DFT results

r²SCAN+SOC gives the (100) surface plane of YbRu2Ge2 (I4/mmm) (10.5 Å thick film) (remark: doubtful: it includes the strain energy of another functional's geometry) a surface energy of 1.92 J/m².